Computed values

1. HfZrGe₂O₈ [Cm, monoclinic]: r2SCAN meta-GGA (remark: doubtful: it includes the strain energy of another functional's geometry) mixing energy relative to ZrGeO₄ and HfGeO₄ in the C2/m structure 0.134 meV atom⁻¹